DFT results

BaCaMg4Au6 in I4/mmm by PET-OMat-S (machine-learned potential) → K_0 59 GPa
CrPd6Ru2 in Immm by MACE-MPA-0 (machine-learned potential) → K_0 164 GPa